DFT results

ordered InSe0.75S0.25 (space group P6_3mc) by r2SCAN+rVV10 and r2SCAN -> Fröhlich polaron constant α of conduction electrons 0.299, polaron binding energy for electrons 8.5 meV, electron-polaron mass m_pol 0.14 m0, dimensionless Fröhlich hole–phonon coupling constant 0.628, binding energy E_pol of a hole polaron 18 meV, hole effective mass including the polaron correction 0.34 m0
GeMnO5Pr (space group P-1), temperature: 300 K by r2SCAN+U -> median mean free path of heat carriers 41 nm, thermal-conductivity-weighted median phonon group velocity 3.0 km s⁻¹, κ-weighted median phonon relaxation time 12 ps
CuPt-ordered InGaP2 (space group R3m), at 300 K by r2SCAN meta-GGA -> cutoff frequency for 50% of the phonon heat transport 60 cm⁻¹, cutoff frequency for 90% of the phonon heat transport 99 cm⁻¹
LaTe3 (space group Cmcm) by r2SCAN with spin–orbit coupling (remark: The undoped crystal's own electrons and holes change the coefficient by 10 μV/K or more up to 10²¹ per cm³ at 300 K, up to 10²¹ at 600 K and up to 10²¹ at 900 K, and the second set's often at heavier doping and lower temperature too. Those values, of which some even have their sign reversed, hang on the overlap, and on giving electrons and holes the same relaxation time. r2SCAN can close a real gap. HSE06 gives these bands no gap) -> intrinsic a-axis conductivity per unit relaxation time (σ_a/τ) at T = 300 K 990 ×10¹⁸ per Ω m s, intrinsic a-axis conductivity per unit relaxation time (σ_a/τ) at T = 600 K 990 ×10¹⁸ per Ω m s, intrinsic a-axis conductivity per unit relaxation time (σ_a/τ) at T = 900 K 990 ×10¹⁸ per Ω m s, ratio of b-axis electrical conductivity to relaxation time at 300 K without doping 3.5 ×10¹⁸ per Ω m s, ratio of b-axis electrical conductivity to relaxation time at 600 K without doping 3.7 ×10¹⁸ per Ω m s, ratio of b-axis electrical conductivity to relaxation time at 900 K without doping 4.3 ×10¹⁸ per Ω m s